| crystal | symmetry | method | remark | net spin moment [μ_B/atom] |
|---|---|---|---|---|
| uranium trialuminide | Pm-3m | B3LYP | in its own antiferromagnetic order | 0.00 |
| skutterudite CeRu4Sb12 | - | DFT (LDA) | - | 0.00 |